DFT results

Pt on 2-plane AlP on GaAs(110) by LDA -> electron barrier 1.19 eV, log10 of the density of mid-gap states 13.57 per eV and cm², work of separation 2.20 J/m²
scheelite ZrGeO₄ by r2SCAN+rVV10 -> bulk modulus 234 GPa; vs experimental value: bulk modulus = 238 GPa
Mg₄AsCl₅ in #12 by HSE06 -> calculated least direct gap 2.28 eV
Al₃₇Ga₁₁N₄₈:Se at a strain of −1% by HSE (32% exact exchange) -> energy over the unstrained binaries 22 meV per cation
HfO2: monoclinic HfO2 with 1 N and 1 Si added, and 1 O removed, in charge state +2, structure 9fcd82 by PBEsol -> energy from the start -1.30 eV
AlB₂ (0001) in #191 by PET-MAD (on structures that it relaxed, not DFT) -> barrier to splitting gaseous H2 by a learned potential, which relaxed the structures 0.37 eV
Ba₂Pd in #225, along: 1 0 0 by r2SCAN+rVV10 -> ideal tensile strength 10.2 GPa, tensile strain at the peak stress 36 %
Pd grown on Rh(100) at 425 K with a deposition rate of 0.5 ML/s by PBE hop and exchange barriers with kinetic Monte Carlo -> atoms swapped into the seed 0.0 %
1T-SiTe2 in P-3m1 by r2SCAN+D4 -> exfoliation energy 15.7 meV/Å², exfoliation energy without the dispersion term 4.5 meV/Å²
Si: silicon with 1 As and 2 Ga added, and 1 Si removed, structure 9ff758 by PBEsol -> energy from the start -0.23 eV
PdCd in P4/mmm, (102) surface by r2SCAN -> surface energy 1.3 J/m²
BaPdAs in P213 by PBEsol -> formation energy -1.0 eV per atom
LiInMo₂O₈ in #15 by PBEsol -> formation energy -2.0 eV per atom
Ba2Y2Pd3Pt in Pmm2 by r2SCAN -> magnetic moment 0.0 μB per atom
Nd₂NiGe₃ in #25 by r2SCAN -> volume 21 Å³ per atom
Tb₂LuPt in #62 by r2SCAN (remark: 4f levels left out) -> calculated band gap 0.0 eV
AlOF in #14 by r2SCAN -> magnetic moment 0.0 μB per atom
LaMgGeSb in P4/nmm by r2SCAN+rVV10 -> magnetic moment 0.0 μB per atom
RbCaI₃ in #62 by r2SCAN+rVV10 -> density 4.12 g/cm³, energy above competing phases -18 meV/atom, cohesive energy 3.30 eV/atom
BaCe₂Rh₆ (0001) in #164 by PBE -> work function 2.2 eV
Pt/Ru(0001) surface (T = 300 °C, p = 100 Pa) by RPBE (remark: counted from water less hydrogen) -> energy of adsorbed O 2.26 eV
D019 Fe3Sn in P63/mmc by r2SCAN -> largest atomic moment 2.78 μB, magnetisation 1.64 T, size of the spin polarisation at Fermi level 33 %, lead of parallel spins over the best other order 49 meV per magnetic atom; vs experimental value: ordered moment = 2.27 μB (D0_19, for Fe, 77 K), saturation magnetisation = 1.48 T (300 K)
Tl2CaF4 in I4/mmm by r2SCAN+rVV10 -> magnetic moment 0.0 μB per atom
PdSb₂F₁₄ in #2 by HSE06 -> calculated least direct gap 2.35 eV